| formula | space group | case | method | remark | result |
|---|---|---|---|---|---|
| ordered Hf0.5Zr0.5O2 | Pc | N substituting for O complexed with Y substituting for Zr, polar orthorhombic phase, Hf and Zr in alternate (001) planes, charge +1, spin 1/2, on the O site with 2 Hf and 1 Zr at a mean 2.11 Å, about C1 symmetry, nucleus: N with 1 O at 1.36 Å, 2 Hf at 2.16 to 2.23 Å and 1 Y at 2.62 Å, part of the defect and with the most spin | r2SCAN on HSE06 geometries | in a test radical the isotropic part was over 25% off the all-electron value | isotropic hyperfine parameter A_iso of ¹⁴N 42.0 MHz; nitrogen-14 anisotropic hyperfine parameter (A∥ − a)/2 35.0 MHz |
| amorphous In-Zn-O with In:Zn = 1:3 | - | O atom (bonded to 1 In and 3 Zn; 3.56 Å from the defect) at an O vacancy (charge +2; the missing O was bonded to 1 In and 3 Zn; nearest metals Zn at 2.1 Å, Zn at 2.1 Å, In at 2.5 Å, Zn at 2.8 Å and In at 3.3 Å) | r2SCAN | such values missed their lab check; a learned potential made the glass | ¹⁷O quadrupole coupling C_Q (eQV_zz/h) -1.42 MHz; asymmetry parameter of the nuclear quadrupole interaction 0.13 |
| amorphous InGaZnO_x (In/Ga/Zn molar ratio 1/3/6) | - | O atom (bonded to 1 In, 1 Ga and 1 Zn; 3.30 Å from the defect) at an O vacancy holding one H (charge +1; as H on metal; the missing O was bonded to 4 Zn; nearest metals Zn at 1.8 Å, Zn at 2.1 Å, Zn at 2.7 Å, Zn at 2.8 Å and Ga at 3.5 Å) | r2SCAN | not checked against measurements; a learned potential made the glass; without the cell's charged background, about 0.2 eV higher per unit of positive charge; with the core hole its sign may differ | initial-state O 1s core-level shift (CLS) from the mean O binding energy in the defect-free film 0.34 eV; initial-state O 1s core-level binding energy shift relative to the same atom in the defect-free structure 0.30 eV |
| α-cristobalite SiO2(101) slab bearing 4.9 single silanols (≡Si-OH) per square nanometer of surface | - | band of the antisymmetric C-H stretch of CH3 bonded to Si (6 modes per cell) at the reacting site after the step Hf-O-H* + SiMe3(NMe2) → Hf-O-SiMe3* + HNMe2 (earlier: HfCl4 binds at O-H and loses Cl as HCl, then H2O replaces the grafted group's Cl with OH, releasing HCl (three times)), 1.6 nm² cell | rev-vdW-DF2 | not checked against measurements; another conformer than in r2SCAN+rVV10; the product may have lower forms | I_IR per cell (E ⊥ surface) 9.1 km/mol |
| amorphous InGaZnO_x (In/Ga/Zn molar ratio 2/1/2) | - | O atom (bonded to 2 In and 2 Zn; 3.92 Å from the defect) at interstitial H (charge +1; as a hydroxyl; nearest metals Zn at 2.5 Å, In at 2.6 Å, In at 2.7 Å, Zn at 2.9 Å and In at 3.1 Å) | LAK on r2SCAN geometries | such values missed their lab check; a learned potential made the glass | ¹⁷O quadrupole coupling C_Q (eQV_zz/h) 2.92 MHz |
| gas-phase dissociative ionization e⁻ + Y(NEtMe)2(OH) → Y(NEtMe)2 + OH⁺ + 2 e⁻ | - | - | B2GP-PLYP-D3(BJ)//ωB97X-D3(BJ) | not checked against measurements | thermodynamic energy threshold E_thr at 0 K 18.34 eV |
| thermal ABC-type ALD of Mo5Si3 (A = Mo(CO)6, B = Si2Cl6, C = H2) on Si-terminated Mo5Si3(110) | - | doses: 10 Pa for 2 s then 100 Pa for 10 s then 100 Pa for 10 s, with 5 s purges | a mean-field microkinetic model on RPBE//rev-vdW-DF2 (worse than guessing on published processes) | this model missed its lab check; growth from the precursor alone may be false; the model has no sink for the precursor's carbon, so any that stays limits growth; no growth of Mo5Si3; that may be false, as this functional puts deposition too far uphill | net number of Mo atoms deposited per unit area per cycle at 100 °C 0.00 atoms/nm²; net number of Si atoms deposited per unit area per cycle at 100 °C 0.00 atoms/nm²; net number of Mo atoms deposited per unit area per cycle at 200 °C 0.00 atoms/nm²; net number of Si atoms deposited per unit area per cycle at 200 °C 0.00 atoms/nm²; net number of Mo atoms deposited per unit area per cycle at 300 °C 0.00 atoms/nm²; net number of Si atoms deposited per unit area per cycle at 300 °C 0.00 atoms/nm² |
| β-Si3N4(0001) (6.0 NH2, 6.0 NH per nm²) after NH2 → F exchange at 4.0 per nm² | - | one impact of a neutral 25 eV Ar atom, incident along the normal, on a line that passes 1.43 Å from F 0.2 Å below the top and 1.64 Å from H 0.8 Å below the top, slab at 0 K, depths below the host's highest atom, negative above it | r2SCAN molecular dynamics | one trajectory, not a mean | projectile's kinetic energy 1.2 fs into the simulation 25.03 eV; projectile's kinetic energy 7.1 fs into the simulation 24.90 eV; projectile's kinetic energy 13 fs into the simulation 23.86 eV; projectile's kinetic energy 19 fs into the simulation 20.00 eV; projectile's kinetic energy 26.9 fs into the simulation 11.75 eV; projectile's kinetic energy 31.4 fs into the simulation 6.11 eV |
| C_Si–H complex near the SiO2/4H-SiC(11-20) interface | - | 0.9 Å into the 4H-SiC from interface 1 | r2SCAN | one site in one model; not checked against measurements | ΔE_r for passivation at E_F = (E_c + E_v)/2 of 4H-SiC (atoms exchanged with H2 molecules, negative = exothermic) -0.25 eV |
| gas-phase PH3 activation by Ru(CO)4 through oxidative addition to yield RuH(PH2)(CO)4 | - | - | ωB97X-D3(BJ) | - | P···H distance for the cleaved bond in the product 2.79 Å; residual P···H Mayer bond order in the product after cleavage of that bond 0.02; r_Ru–P (new bond, product geometry) 2.46 Å; Mayer's bond order for the new ruthenium-phosphorus bond in the reaction product 0.84; r_Ru–H (new bond, product geometry) 1.63 Å; Mayer's bond order for the new ruthenium-hydrogen bond in the reaction product 0.83 |
| CoAl | Pm-3m | randomly distributed Co_Al substitutional defects, 2.8 per 100 lattice sites, or 6% of the Al sites, begun with parallel moments, atoms at rest, averaged over directions | PBEsol + Kubo-Greenwood | the extrapolation to zero broadening is over 20% unsure | spin-up residual resistivity (spin parallel to the initial moments) 82 μΩ-cm; residual resistivity ρ_↓ of the spin channel antiparallel to the initial magnetic moments 330 μΩ-cm |
| amorphous InGaZnO_x (In/Ga/Zn molar ratio 1/2/1) | - | In atom (bonded to 5 O; 3.24 Å from the defect) at an O vacancy (charge +2; the missing O was bonded to 1 In and 2 Ga; nearest metals Ga at 2.1 Å, Ga at 2.3 Å, In at 3.2 Å, In at 3.4 Å and Ga at 3.5 Å) | LAK on r2SCAN geometries | such values missed their lab check, which had only other elements; a learned potential made the glass; the structure isn't a minimum in HSE06; includes a lasting rearrangement of the glass | ¹¹⁵In NQCC (C_Q) 328 MHz |
| SiBr(CH3)2* → SiBrCH3* + CH3* on W(110) | - | - | rev-vdW-DF2 | this method missed its lab check | activation barrier relative to the adsorbed reactant 0.40 eV |
| cubic BAs | F-43m | Zn interstitial migration, path: the lowest for long-range travel, charge +2 | HSE06 | not checked against measurements | lowest principal component of the activation elastic dipole tensor, transition state minus the orientation average of the ground state (positive if the crystal expands) -3.3 eV; ΔP_2 (ΔP_1 ≤ ΔP_2 ≤ ΔP_3), principal values of the saddle-point elastic dipole minus the orientation-averaged ground-state dipole, positive = expansive 5.4 eV; largest principal value of the saddle-point elastic dipole tensor relative to the orientationally averaged ground-state dipole tensor (positive for lattice expansion) 5.4 eV |
| gas-phase HF activation by RhCl3 through oxidative addition to yield RhHCl3F | - | - | ωB97M-V//ωB97X-D3(BJ) | - | κ(Eckart, 100 °C) at the highest triplet-path TS 1.6; κ(Eckart, 200 °C) at the highest triplet-path TS 1.4; κ(Eckart, 300 °C) at the highest triplet-path TS 1.2; κ(Eckart, 400 °C) at the highest triplet-path TS 1.2 |
| reaction Co(iPr-amd)2* → Co(iPr-amd)* + iPr-amd* on Si-terminated CoSi2(111) | - | iPr-amd: N,N'-diisopropylacetamidinate | harmonic transition-state theory on rev-vdW-DF2 | this method missed its lab check on barriers | lg(k_fwd/s⁻¹) at 200 °C 8.1; lg(k_fwd/s⁻¹) at 300 °C 8.8; lg(k_fwd/s⁻¹) at 400 °C 9.4; log10 of the backward rate constant in site⁻¹ s⁻¹ at 300 °C and unit coverages -14.9 |
| the gas-phase ion-pair formation e⁻ + CoCl2(NCMe) → CoCl2⁻ + MeCN⁺ + e⁻ | - | NCMe: acetonitrile | CCSD(T)//ωB97X-D3(BJ) | not checked against measurements | thermodynamic energy threshold E_thr at 0 K 10.59 eV |
| MgZnO2 | Pmc21 | Y on Mg's site, an ordered alloy | r2SCAN with HSE06 band edges + a hydrogenic model with r2SCAN's band mass | the host's gap may be too narrow; this method missed its lab check | (+/0) charge transition level above the VBM 3.78 eV; (+/0) charge transition level below the CBM 0.08 eV |
| wurtzite GaN with Be on 25% of the cation sites and Zr on 25% of the cation sites | - | stress-free, one quasi-random Ga24Be12Zr12N48 cell | r2SCAN+rVV10 | - | crystal density 5.422 g/cm^3; ω_eff,⊥ of the polar phonons (⊥ c) 509 cm-1; effective polar phonon frequency along the c axis 388 cm-1 |
| amorphous In-Ga-O with In:Ga = 3:1 | - | O atom (of a hydroxyl; neighbours In at 2.16 Å (which has 5 O), In at 2.36 Å (7 O), In at 2.47 Å (6 O); H at 0.979 Å; 0.98 Å from the defect) at interstitial H (charge +1; as a hydroxyl; nearest metals In at 2.7 Å, In at 2.7 Å, In at 2.8 Å, In at 2.9 Å and In at 3.0 Å) | HSE06 on r2SCAN geometries | such values missed their lab check; a learned potential made the glass; includes a lasting rearrangement of the glass | ¹⁷O quadrupole coupling C_Q (eQV_zz/h) -5.52 MHz; asymmetry parameter of the nuclear quadrupole interaction 0.65 |
| Zn2SnO4 (P4122) with W replacing 25% of the Sn atoms, i.e. 3.1×10²¹ W atoms per cm³ | - | periodic array of neutral dopants, at the undoped r2SCAN lattice, no spin-orbit coupling | TASK on r2SCAN geometries | not checked against measurements | W contribution to the conduction band minimum 6.7 %; minority-spin CBM minus majority-spin CBM 0.073 eV |
| ZnO(10-10) (wurtzite), hydroxylated, with 3.0 terminal OH/nm², 3.0 bridging OH/nm² and 3.0 H2O/nm² | - | O atom (in C2H3O2; bonded to C; accepting 2 H bonds from O) of reacted acetic acid (split into C2H3O2 (on Zn) and H (on O)), coverage 0.75 per nm² | PBEsol ΔSCF on r2SCAN+rVV10 geometries | other products may be lower | O 1s binding energy (referenced to the vacuum level of the adsorbate-free surface, calibrated to one measured line) 536.45 eV; O 1s core-level shift with respect to the substrate line 1.40 eV |
| H/ScSi(010) with Sc termination, H present as an atomic layer | - | axes c < a < b, 10.3 H atoms/nm² | BEEF-vdW on rescaled rev-vdW-DF2 geometries | the same calculation in rev-vdW-DF2 missed its lab check on pure metals | average adsorption energy per H atom with respect to ½ H2(g), negative for exothermic adsorption -0.01 eV |
| Nb4N3 | I4/mmm | Mo migration by the vacancy mechanism, on Nb's site, paired with a vacancy of Nb | r2SCAN | - | net Bader charge of the Mo atom in the transition state 1.02 e; local magnetic moment on Mo in the transition state 0 μB; V_rel (saddle point) -4.8 Å³; minimum Mo-N distance at the transition state 2.13 Å |
| ligand substitution [Cd(H3SiO4)(H2O)5]⁺ + H3SiO4⁻ → [Cd(H3SiO4)2(H2O)4] + H2O in aqueous solution | - | ligand, in any protonation state: silicate | ωB97M-V/C-PCM//B3LYP-D4 with no outer waters | the same calculation in ωB97M-V/SMD missed its lab check | log K for binding at 25 °C 11.4 |
| bare Ru(0001) | - | ordered monolayer of the alkyne C12H5F17 (R-C≡CH → RCC* + ½ H2, R = 1H,1H,2H,2H-perfluorodecyl), 3.17 molecules per nm², 2 per cell | BEEF-vdW on rev-vdW-DF2 geometries | not checked against measurements | energy of reaction per attached molecule starting from the unfunctionalised substrate and the gas (negative if downhill) -2.88 eV; work function of the bare surface 5.24 eV |
| reaction TiF4(g) + 4 SiH2Cl2(g) → TiSi2(s) + 2 SiF2(g) + 8 HCl(g), per TiF4 consumed | - | - | ωB97M-V with measured sublimation enthalpies and rev-vdW-DF2's formation energy of the solid | this method missed its lab check | ΔH(298 K) of reaction 6.88 eV |
| 6-atom Mn cluster on θ-TaN(0001) terminated by one monolayer of NH in the next N positions | - | lowest heaped or upright form | PBEsol | its magnetic state differs between methods; an idealized termination | shortest Mn-Mn bond length in the cluster 2.25 Å; closest contact with a surface N atom 1.92 Å; Q_Bader of the cluster 1.76 e; net Hirshfeld spin moment of the cluster 1.4 μB; adhesion energy relative to the free cluster frozen in its supported geometry (positive = bound) 6.73 eV |
| Co | Fm-3m | C-N pair (interstitial C and interstitial N), 108-site supercell, 2.65 Å apart, sharing 2 host neighbours, C beside 6 Co, N beside 6 Co | r2SCAN | - | atomic magnetic moment of carbon 0.15 μB; atomic magnetic moment of nitrogen 0.03 μB |
| O interstitial near the amorphous La2O3/amorphous SiO2 interface | - | 1.8 Å into the amorphous La2O3 from interface 1, bonded to 4 La at charge +2, bonded to 4 La at charge -2 | HSE06 | one site in one model; a metastable level; the defect moves or rebonds away from this site; not converged with the cell's size; its depth differs with its charge; this method missed its lab check | (+2/+1) charge transition level above the a-La2O3 VBM 1.85 eV; CTL (+2/+1) depth below the a-La2O3 CBM 2.88 eV; (+2/+1) charge transition level above the a-SiO2 VBM 3.93 eV; CTL (+2/+1) depth below the a-SiO2 CBM 3.54 eV |
| aqueous cleavage of the Si-O bond of Si(OH)3-OH by water (helped by H2PO4⁻) | - | 3 further explicit waters, etchant at 1 mol/L, associative path | LC-ωPBE-D3(BJ)/SMD//B3LYP-D4 | this method missed its lab check | free energy of the pre-reaction complex with respect to the isolated reactants at 25 °C 0.3 kJ/mol; Gibbs free energy of the first intermediate (adduct) relative to the separated reactants at 25 °C 56.7 kJ/mol; ΔG‡(TS2, H transfer) measured from the separated reactants at 25 °C 56.8 kJ/mol; G(INT2, adduct) − G(separated reactants) at 25 °C 48.3 kJ/mol; G(TS3, Si-O breaking) − ΣG(isolated reactants) at 25 °C 57.9 kJ/mol; G(product complex) − G(separated reactants) at 25 °C 11.5 kJ/mol |
| CuPd | Pm-3m | in shear on (110) along [1-11], other stresses relaxed | PBEsol | so low a stress is rough, and there may be a later peak; past the first instability in r2SCAN | shear stress (true) at 7% applied shear strain 1.22 GPa; shear stress (true) at 8.8% applied shear strain 1.29 GPa; shear stress (true) at 10.5% applied shear strain 1.27 GPa; shear stress (true) at 14% applied shear strain 0.37 GPa |